DFT (r2SCAN) run on hexagonal titanium chromium arsenide TiCrAs (10-10) (P-62m, #189), slab thickness = 5.7 Å (remark: doubtful) finished: net spin moment = 0.51 Bohr magnetons per atom
DFT (PBEsol) run on V3Mn2Fe (P4/mmm), (101) surface, 10.8 Å film finished: net spin moment = 0.00 Bohr magnetons per atom